Computed values

Au(001)/Sr-terminated SrZrO3(101) by r2SCAN+rVV10 → equilibrium interfacial distance d_0 2.60 angstrom
MgF2(100)/cubic GaN(100), coincidence cell 2 by r2SCAN+rVV10 → W_sep 1.94 J/m^2, smallest cross-interface atomic separation 1.93 angstrom, interfacial dipole -1.45 eV
TaHf3N (space group Pm-3m) by r2SCAN → modulus of rigidity (G) 102 GPa, tensile modulus 257 GPa
PdO2 (space group Pnnm) by r2SCAN → crystallographic density D_x 7.33 g/cm³, cohesive energy (E_coh) 3.71 eV/atom; vs experimental value: PdO2 (rutile, P42/mnm): density 7.44 g/cm³ (powder, pycnometric)